ordered W0.5Mo1.5Ta (Cmm2) / SevenNet-l3i5 (machine-learned potential) (remark: without LO-TO splitting) / highest-frequency Γ mode without LO–TO splitting: 216 cm^-1
Be2SeTe (I-42d) / DFT (PBEsol) (remark: doubtful) / conduction-band effective mass: 0.33 m0
Na3In3Se4S2 (C2/m) / DFT (r2SCAN) / formation energy from the elements: -1.03 eV/atom
SrScZn2Ga2 (P-3m1), on the lattice of SrYZn2Ga2 / PET-OMat-S (machine-learned potential) / min. optical phonon freq. at Γ (imag. as negative): 70.66 cm^-1